pristine Ru(0001), reaction Hf(OtBu)4 → C16H35HfO4* + H* (by C-H scission; Hf(OtBu)4 = tetrakis(tert-butoxo)hafnium) at a full inhibitor layer of pyridine (bound by pyridine → pyridine*; 2.5 per nm²), 1.57 nm² of surface per supercell
functional: r2SCAN+rVV10
remark: the inhibitors move aside, over an unknown barrier
Bader partial charge on the reacting Ru atom in the transition-state structure: 0.08 e
Bader partial charge on the reacting C atom in the transition-state structure: -0.17 e
Bader partial charge on the reacting H atom in the transition-state structure: -0.01 e